First-principles data

| Compound | Symmetry | Case | Theory | Largest effective nonlinear optical coefficient d_eff under phase matching at 1064 nm [pm/V] | NLO FOM d²/n³ (phase-matched, 1064 nm) [pm²/V²] | Powder SHG coefficient at 1064 nm [pm/V] | Maximum SHG coefficient d for parallel pump and harmonic polarizations at 1064 nm [pm/V] |
|---|---|---|---|---|---|---|---|
| hexagonal Ga1 I3 O9 | P63, hexagonal | wavelength: 1064 | at 1064 nm, r2SCAN carried to HSE06's gap by Miller's rule | 5.13 | 3.71 | 8.355 | 10.01 |
| trigonal O6 Si1 Sr1 Te1 | P312, trigonal | wavelength: 1064 | at 1064 nm, r2SCAN carried to HSE06's gap by Miller's rule | 2.12 | 0.82 | 1.634 | 2.37 |